DFT results

formula & space group & system & functional & remark & surface energy [J/m²] \\
\hline
CaNi₂In₂(010) slab & C2/m, No. 12 & slab thickness = 8.0 Å & rev-vdW-DF2 & doubtful: it includes the strain energy of another functional's geometry & 1.11 \\
Ba₃SnN(112̄0) slab & P6₃/mmc, No. 194 & slab thickness = 11.3 Å & PET-OMAD-S (machine-learned potential) & - & 0.34 \\
Fe₅Sn(101̄0) slab & P3̄m1, No. 164 & slab thickness = 7.1 Å & HISS & doubtful: it includes the strain energy of another functional's geometry & 1.70 \\
RuCo₂CuAl₄(100) slab & I4/mmm, No. 139 & slab thickness = 9.8 Å & r2SCAN & - & 2.08 \\
KSrRhH6 & F-43m & (110) surface, 10.8 Å film & LDA & doubtful: it includes the strain energy of another functional's geometry & 0.51 \\
BaPt₄B₄(001) slab & I4/m, No. 87 & slab thickness = 5.3 Å & PBEsol & - & 1.54 \\
FrCuAs(010) slab & C2/m, No. 12 & slab thickness = 6.2 Å & r2SCAN+D3(BJ)-ATM+SOC & doubtful: it includes the strain energy of another functional's geometry & 0.54 \\
PtCuAl & P-3m1 & (11-20) surface, 4.2 Å film & EAM (force field) & - & 1.62 \\
Ta₅Mo₄(110) slab & I4/mmm, No. 139 & slab thickness = 13.6 Å & MACE-MPA-0 (machine-learned potential) & - & 2.70 \\
FeIr2 & C2/m & (001) surface, 12.1 Å film & HSE06 & not the ground state; doubtful: it includes the strain energy of another functional's geometry & 2.86 \\
BaRh4Sn6 & I-42m & (001) surface, 9.6 Å film & vdW-DF3-opt2 & doubtful: it includes the strain energy of another functional's geometry & 1.07 \\
Sc₂Zn(100) slab & I4/mmm, No. 139 & slab thickness = 8.1 Å & LDA & doubtful: it includes the strain energy of another functional's geometry & 1.70 \\
BaBiS₂F(100) slab & P4/nmm, No. 129 & slab thickness = 10.3 Å & vdW-DF3-opt1 & doubtful: it includes the strain energy of another functional's geometry & 0.67 \\
Cu₂GaAsSe₄(100) slab & I4̄2m, No. 121 & slab thickness = 14.2 Å & r2SCAN+D3(BJ)+SOC & doubtful: it includes the strain energy of another functional's geometry & 0.66 \\
TmVO₄(100) slab & I4₁/amd, No. 141 & slab thickness = 3.5 Å & MACE-MPA-0 (machine-learned potential) & - & 0.70 \\
r-TiAl₂(001) slab & - & slab thickness = 18.1 Å & MACE-MPA-0 (machine-learned potential) & - & 1.67 \\